Calculated properties

We ran r2SCAN+rVV10 on orthorhombic vanadium oxytrifluoride (VOF3) (P212121, No. 19) and found that its electrons per atom (filled shells, V 3d) is 2.7, its band centre from the valence band top (filled shells, V 3d) is -3.22 eV, its electrons per atom (filled shells, O 2p) is 4.5, its band centre from the valence band top (filled shells, O 2p) is -1.73 eV, its electrons per atom (filled shells, F 2p) is 5.4 and its band centre from the valence band top (filled shells, F 2p) is -2.22 eV. When triclinic C10H8FNO4 (P-1, No. 2) is calculated with r2SCAN+rVV10, the electrons per atom (filled shells, C 2p) is 2.6, the band centre from the valence band top (filled shells, C 2p) is -5.74 eV, the electrons per atom (filled shells, H 1s) is 0.6, the band centre from the valence band top (filled shells, H 1s) is -5.94 eV, the electrons per atom (filled shells, O 2p) is 4.3 and the band centre from the valence band top (filled shells, O 2p) is -4.70 eV.